Simulation summary

r2SCAN meta-GGA run on hexagonal YSc6Se8 (yttrium scandium selenide) [P6_3mc] finished: net magnetic moment = 0.0 μB/atom
r2SCAN+U run on WMoO4 [P2/c] finished: net magnetic moment = 0.0 μB/atom